| Crystal | Case | Method | Remark | Result |
|---|---|---|---|---|
| gas-phase reaction MoH2(O)Cl2 + H2 → MoH3(O)Cl + HCl | - | ωB97X-D3(BJ) (ωB97X-V for some structures) | - | entropy change from separated reactants to the transition state on the singlet potential energy surface at 298 K and 1 bar -121.9 J/(mol K); ΔZPE‡ (singlet, relative to separated reactants) 12.5 kJ/mol |
| protonolysis reaction Sn(CH3)4 + CH3C(O)OH → Sn(CH3C(O)O)(CH3)3 + CH4 in the gas phase | - | ωB97X-D3(BJ) | - | entropy change from separated reactants to the transition state on the singlet potential energy surface at 298 K and 1 bar -166.1 J/(mol K); ΔZPE‡ (singlet, relative to separated reactants) -6.4 kJ/mol |
| gas-phase reaction In(CH3)2(NH2) + NH3 → In(CH3)(NH2)2 + CH4 | - | ωB97X-D3(BJ) | - | entropy change from separated reactants to the transition state on the singlet potential energy surface at 298 K and 1 bar -150.3 J/(mol K); ΔZPE‡ (singlet, relative to separated reactants) -4.7 kJ/mol |
| protonolysis reaction VCl4 + HN(CH3)2 → V(N(CH3)2)Cl3 + HCl in the gas phase | - | ωB97X-D3(BJ) | - | entropy of the doublet transition state relative to the separated reactants at 298 K and 1 bar -156.5 J/(mol K); zero-point vibrational energy contribution to the enthalpy of activation from separated reactants along the doublet path -12.1 kJ/mol |
| the gas-phase protolysis SiHCl3 + CH3SH → SiCl3SCH3 + H2 | - | ωB97X-D3(BJ) | - | entropy change from separated reactants to the transition state on the singlet potential energy surface at 298 K and 1 bar -157.4 J/(mol K); ΔZPE‡ (singlet, relative to separated reactants) -3.7 kJ/mol |
| the gas-phase ligand exchange Cu(acac)2 + Al(CH3)3 → Cu(acac)(CH3) + Al(acac)(CH3)2 | acac: acetylacetonate | ωB97X-D3(BJ) | - | entropy of the doublet transition state relative to the separated reactants at 298 K and 1 bar -204.8 J/(mol K); zero-point vibrational energy contribution to the enthalpy of activation from separated reactants along the doublet path 7.9 kJ/mol |
| gas-phase reaction Ta(CH3)3Cl2 + HBr → Ta(CH3)2BrCl2 + CH4 | - | ωB97X-D3(BJ) | - | entropy change from separated reactants to the transition state on the singlet potential energy surface at 298 K and 1 bar -154.7 J/(mol K); ΔZPE‡ (singlet, relative to separated reactants) 4.7 kJ/mol |
| ligand redistribution BH2CH3(g) + SiH4(g) → BH3(g) + SiH3CH3(g) | - | ωB97X-D3(BJ) | - | entropy change from separated reactants to the transition state on the singlet potential energy surface at 298 K and 1 bar -159.2 J/(mol K); ΔZPE‡ (singlet, relative to separated reactants) 18.8 kJ/mol |
| gas-phase reaction Ga(C2H5)3 + CH3CH2OH → Ga(CH3CH2O)(C2H5)2 + C2H6 | - | ωB97X-D3(BJ) | - | entropy change from separated reactants to the transition state on the singlet potential energy surface at 298 K and 1 bar -181.5 J/(mol K); ΔZPE‡ (singlet, relative to separated reactants) -2.9 kJ/mol |
| gas-phase protolysis Ni(Me-amd)2 + N2H4 → Ni(Me-amd)(NH2NH) + HMe-amd | HMe-amd: N,N'-dimethylacetamidine, Me-amd: N,N'-dimethylacetamidinate | ωB97X-D3(BJ) | - | entropy change from separated reactants to the transition state on the singlet potential energy surface at 298 K and 1 bar -181.1 J/(mol K); ΔZPE‡ (singlet, relative to separated reactants) -0.8 kJ/mol |
| gas-phase oxygen transfer IrCp + N2O → IrOCp + N2 | - | ωB97X-D3(BJ) | - | standard entropy of activation at 298 K (p° = 1 bar) on the triplet surface with respect to infinitely separated reactants -160.9 J/(mol K); ΔZPVE from separated reactants to the transition state on the triplet PES -3.5 kJ/mol |
| the gas-phase oxidative addition Ir(EtCp)(CO) + H2O → IrH(EtCp)(OH)(CO) | - | ωB97X-D3(BJ) | - | standard entropy of activation at 298 K (p° = 1 bar) on the triplet surface with respect to infinitely separated reactants -142.8 J/(mol K); ΔZPVE from separated reactants to the transition state on the triplet PES -6.4 kJ/mol |
| oxo-transfer reaction RuCl4 + N2O → RuOCl4 + N2 in the gas phase | - | ωB97X-D3(BJ) | a ground state's spin is unsure; spin-contaminated | entropy change from separated reactants to the transition state on the singlet potential energy surface at 298 K and 1 bar -137.2 J/(mol K); ΔZPE‡ (singlet, relative to separated reactants) -4.6 kJ/mol |
| MoOF4(g) + (CH3)2NNH2(g) → MoO(CH3N(CH3)NH)F3(g) + HF(g) | - | ωB97X-D3(BJ) | - | entropy change from separated reactants to the transition state on the singlet potential energy surface at 298 K and 1 bar -192.9 J/(mol K); ΔZPE‡ (singlet, relative to separated reactants) -1.9 kJ/mol |
| the gas-phase oxidative addition RhCl(CO) + PH3 → RhH(PH2)Cl(CO) | - | ωB97X-D3(BJ) | - | entropy change from separated reactants to the transition state on the singlet potential energy surface at 298 K and 1 bar -147.9 J/(mol K); ΔZPE‡ (singlet, relative to separated reactants) 6.3 kJ/mol |
| protonolysis reaction Ga(CH3)3 + HN(CH3)2 → Ga(N(CH3)2)(CH3)2 + CH4 in the gas phase | - | ωB97X-D3(BJ) | - | entropy change from separated reactants to the transition state on the singlet potential energy surface at 298 K and 1 bar -173.9 J/(mol K); ΔZPE‡ (singlet, relative to separated reactants) -6.6 kJ/mol |